* SrLaFe (Cmcm): PBEsol+SOC electronic density of states near the Fermi level (within about 0.2 eV) 1.190 states/eV per atom, largest atomic spin magnetic moment 1.125 μ_B, maximum absolute site-resolved orbital moment m_orb 0.042 μ_B
* Co4PtAl5 (P4/mmm): r2SCAN electronic density of states near the Fermi level (within about 0.2 eV) 0.291 states/eV per atom
* TiTaCu (P4/nmm), at 9 GPa: HSE06 electronic density of states near the Fermi level (within about 0.2 eV) 0.690 states/eV per atom
* Au4GaAl3 (P4/mmm), on the lattice of Rh4GaAl3: MS1 electronic density of states near the Fermi level (within about 0.2 eV) 0.287 states/eV per atom